Computed values

[optB88-vdW] YSc2Cu, (110) surface slab, ca. 8 Å thick, in the ordered crystal's own setting, outermost Sc sites occupied by Li: work function = 2.58 eV